Calculated properties

Calculations on AgZn2GaSe4 [I-42m] with HSE yield a lattice thermal conductivity along the most conductive direction at room temperature from the Boltzmann transport equation with HSE06 of 3.62 W m⁻¹ K⁻¹.
Calculations on the (130) surface of Zr3ZnO [Cmcm] with r²SCAN yield a specific surface energy of 1.63 J m⁻².
With r2SCAN+rVV10, we obtain for the (010) surface of Ca2Ni2Cu [Cmce] (no spin) a workfunction of 2.82 eV.
Calculations on a (110)-oriented surface of BaZn2Si2O7 [Cmcm] with r²SCAN yield a specific surface energy of 0.81 J m⁻².